Simulation summary

At the HISS level, an O vacancy with 2 N in place of 2 O beside it near the interface of Al2O3 on GaN(0001) (a-Al2O3/GaN(0001) Ga-face, interface 1, 0.8 Å into the a-Al2O3) (remark: one site in one model; a lower structure may be missing; the defect moves or rebonds away from this site; includes a wider rearrangement of the stack; not checked against measurements) shows an energy of the passivation reaction with N2 and O2 molecules as atom reservoirs, Fermi level at the mid-gap of GaN, exothermic < 0 of 6.87 eV.

At the r2SCAN+rVV10//rev-vdW-DF2 level, *HCOOH → *COOH + *H on (CH3)3CN*-precovered Mo(321), 3.0 (CH3)3CN* nm⁻² (1.67 nm² of surface per periodic cell) (remark: the same calculation in rev-vdW-DF2 missed its lab check on clean surfaces' barriers; the layer rearranges into a lower form than its reference; the layer has a lower arrangement that the search missed; counts from the reactant's rearranged layer; the search may have missed a lower arrangement of the layer) shows a barrier height from the adsorbed reactant to the transition state of 0.10 eV and an Ea,rev (from separately adsorbed products) of 0.91 eV.

According to optB88-vdW//rev-vdW-DF2, SiH3Cl* → SiH2Cl* + H* on Br-precovered, Si-terminated tetragonal WSi2(112) (6.4 Br/nm²) (1.24 nm² of surface per periodic cell) (remark: the same calculation in rev-vdW-DF2 missed its lab check on clean surfaces' barriers; the layer has a lower arrangement that the search missed; the surface itself rearranges; the layer rearranges into a higher form than its reference, and a lower one may exist) has an ETS relative to the gas-phase reactant of 0.89 eV.

According to r2SCAN on r2SCAN+rVV10 geometries, a Cl atom (bonded to Si; accepting an H bond from O; one of 2 alike) of intact adsorbed SiCl4 on AlN(0001) with 75% OH and 25% H2O on the top-layer Al sites (surface coverage 1.00 nm⁻²) (remark: the slab has an unscreened polarization field; the surface is metastable, as it has a lower form; partly dissociated, with a bond stretched by over 18%; a bond of the surface opens) has a Bader effective charge of chlorine in the ground state of -0.73 e, a Bader atomic charge q(Cl) in the core-hole final state, hole charge counted of 0.01 e and a core-hole-induced increase in the adsorbate's Bader electron count (overestimates CT) of 0.14.

According to DFT (r2SCAN), a Ga atom (with a share of the trapped electrons; neighbours O at 1.85, 1.85 and 1.94 Å; nearest metal In at 2.70 Å; 1.68 Å from the defect) at an O vacancy with one H 2.5 Å away (charge -1; as H on metal; the missing O was bonded to 2 In, 1 Ga and 1 Zn; the metals nearest to the vacant site are In at 1.6 Å, Ga at 1.7 Å, Zn at 2.3 Å, In at 2.6 Å and In at 3.5 Å) in amorphous indium gallium zinc oxide with an atomic ratio of In:Ga:Zn = 2:3:1 (remark: not checked against measurements; a learned potential made the glass; metals trap two of the electrons, and in HSE06 such forms are almost never as stable as charge +1; without the cell's charged background, about 0.2 eV higher per unit of positive charge; with the core hole its sign may differ) has an initial-state ΔBE(Ga 1s) vs. the Ga mean in the defect-free film of -0.24 eV and an initial-state gallium 1s core-electron binding energy minus that of the same atom without the defect of -0.07 eV.

According to hybrid DFT (HSE06), the point defect Sc_La in hexagonal lanthanum oxide (charge +1, spin 1/2, about Cs symmetry, nucleus: La with 7 O at 2.34 to 2.80 Å, 2.8 Å from the atom with the most spin, mean of 2 alike) (remark: the isotropic part lacks core polarization) has a lanthanum-139 principal hyperfine constant closest to zero of -10.7 MHz, an intermediate-magnitude principal value of the HFC tensor A(¹³⁹La) of -12.0 MHz and a lanthanum-139 principal hyperfine constant Azz (largest in magnitude) of -14.0 MHz.

At the harmonic transition-state theory on r2SCAN+rVV10//rev-vdW-DF2 level, the reaction Ru(CH3)Cp(CO)2* + O* → Ru(cyclo[CCHCHCHCH])(CH3)(CO)2* + OH* on Ru(0001) (remark: the same calculation in rev-vdW-DF2 missed its lab check on barriers; a ligand is bound by another atom than usual; an adsorbate's ring lies on the surface, and has nearly left its metal) shows a log10 of the site-normalized backward rate constant in s⁻¹ at unit coverages, 300 °C of -5.7.

At the RPBE on r2SCAN geometries level, Ti diffusing by the vacancy mechanism in ZrB2 (zirconium diboride) in #191 (substituting for Zr, as a complex with a vacant Zr site) (remark: not checked against measurements; activation energies built on it missed their lab check) shows a migration barrier within the (001) plane of 5.66 eV, an upper bound on the migration barrier for three-dimensional diffusion of 7.88 eV and an E_saddle,max (solute hops) − E_min (solute–vacancy pair) of 5.13 eV.

At the r2SCAN+rVV10 on r2SCAN geometries level, an added Mn atom in a-Si3N4 (q = 0, average of the lowest-energy sites of the cells) (remark: not checked against measurements; a learned potential made the glass; the guest binds to a flaw of the glass in some cells) shows a solution energy relative to bulk Mn of -0.01 eV and a solution energy relative to a free Mn atom of -3.46 eV.

At the r2SCAN+rVV10 level, the reaction Ti-O + H2S → Ti-SH + H-O of one molecule with one Ti-O bond in amorphous phase of TiO2 (bond selected as typical, Ti–O distance 1.96 Å, first shell of 6 O for the attacked Ti and 3 Ti for the leaving O, Ti–O–Ti angles involving the bond 99°, 102°) (remark: a learned potential made the glass; other bonds change too) shows a ZPE correction to the energy of the unreacted molecule next to the bond (relative to the free gas and bare glass) of 0.17 eV.

At the DFT (r2SCAN) level, Ta diffusing by the vacancy mechanism in Mo3Si (trimolybdenum silicide) in #223 (substituting for Mo, as a complex with a vacant Mo site) (remark: this method missed its lab check; an upper bound) shows an Ea for diffusion at constant cv of 3.31 eV.

According to LAK + Landauer transport, the CsCl-type RuAl(110) / NaCl-type TaN(111) (7 atomic planes, N-terminated) / CsCl-type RuAl(110) junction (bottom-to-top order, 8:12:8 commensurate interface supercell (surface cells per layer), max. strain 3%, layer-to-layer twist of close-packed rows 7°, then 7°) (remark: the same calculation in r2SCAN missed its lab check on sharp joins of pure metals; an idealized interface; a form of nearly equal energy has another resistance; a layer is distorted or partly rebuilt) has an areal resistance of 34.4 fΩ m², a mean reflection coefficient for electrons of 97.9 % and a Landauer conductance per unit cross-sectional area of 0.02844 ×10¹⁵ S/m².

According to TASK on r2SCAN+rVV10 geometries, HfS2 (P-3m1) with Re on 2.08% of the Hf sites (3.1×10²⁰ cm⁻³) (bulk layered crystal, periodic array of neutral dopants, at the undoped r2SCAN+rVV10 lattice, no spin-orbit coupling) (remark: not checked against measurements) has a mean energy of the minority-spin Re d level in the conduction band above the valence band edge of 1.98 eV, a lower edge of the minority-spin Re d resonance in the conduction band relative to the valence band maximum of 1.81 eV, a top of the minority-spin Re d level in the conduction band above the valence band edge of 2.05 eV, a filling fraction of the minority-spin Re d level resonant with the conduction band of 0.0 % and a percentage of the minority-spin Re d level in the conduction band residing on the Re atom of 45 %.

According to r2SCAN on r2SCAN+rVV10 geometries, an N atom (bonded to 2 C and Zr, and to Si of the surface) of intact adsorbed Zr(NMe2)4 on Si(100)-(2×1), with one F on each dimer atom (coverage 0.85 per nm²) (remark: at best metastable, as a reacted form is lower) has a Bader effective charge of nitrogen in the ground state of -1.49 e, a Bader atomic charge q(N) in the core-hole final state, hole charge counted of -1.32 e and a core-hole-induced increase in the adsorbate's Bader electron count (overestimates CT) of 0.22.

According to DFT (r2SCAN), interstitial O at the asymmetric 35.4° grain boundary (1 -4 1)/(-11 -4 5) (Σ27) in fcc Ir (site ranked 88 of 123 from the most stable by a learned potential, 1.06 solute atoms per nm²) (remark: not checked against measurements) has an energy of segregation from the most favorable bulk Ir site (negative for exothermic segregation) of -0.22 eV.

At the hybrid DFT (HSE06) level, interstitial Rh in wurtzite GaN in P63mc (charge +1, spin 1, about C3v symmetry, nucleus: N with 4 Ga at 1.94 to 2.05 Å and 1 Rh at 2.42 Å, 2.42 Å from the atom with the most spin, mean of 3 alike) shows an isotropic hyperfine parameter A_iso of ¹⁴N of 18.8 MHz, a ¹⁴N anisotropic hyperfine constant b (A∥ = a + 2b) of 2.37 MHz, a quadrupolar coupling constant CQ for nitrogen-14 of -0.58 MHz, an asymmetry parameter η of 0.58, an atomic spin population (Voronoi partitioning) of 0.091 electrons and a Ns↑ − Ns↓ in the atom's PAW sphere of 0.013 electrons.